Calculations on tetragonal SrMgAg<sub>5</sub> (space group I-4m2) (biaxial ε<sub>∥</sub> = -0.5%, (001) plane) with GGA-PBEsol yield a volume of 20 Å³/atom.
With GGA-PBEsol, we obtain for monoclinic ZnAsP (space group C2) a volume of 20 Å³/atom.
With WC, we obtain for monoclinic LaBiO<sub>3</sub> (space group C2/m) an energy of formation of -2.4 eV/atom.
With GGA-PBEsol, we obtain for Ni3Pt (space group P63/mmc) (on the lattice of Ni3Fe) a density of states within about 0.2 eV of the Fermi level of 1.677 states/eV per atom, a spin polarisation near the Fermi level of -64.05 %, a largest spin moment on one atom of 0.627 μB and an orbital moment of the most magnetic element of 0.015 μB.
Calculations on orthorhombic Ga<sub>2</sub>SiO<sub>5</sub> (space group Pnma) (at 3 GPa) with GGA-PBEsol yield a calculated smallest direct gap of 3.609 eV.
With WC, we obtain for orthorhombic LaCoAl<sub>4</sub> (space group Cmcm) (remark: doubtful: it includes the strain energy of another functional's geometry) an energy of formation of -0.5 eV/atom.
Calculations on orthorhombic LaPd<sub>4</sub>Al (space group Cmmm) with PET-OMat-S (machine-learned potential) (remark: without LO-TO splitting) yield a top optical phonon of 300 cm-1.
With r²SCAN+D3(BJ), we obtain for monoclinic VTeS (space group P2/m) (without spin polarization) a lattice constant a of 5.779 Å, a lattice constant b of 3.339 Å, a lattice constant c of 6.549 Å, a density of 5.584 g/cm³ and a mean distance to the nearest neighbour of 2.450 Å.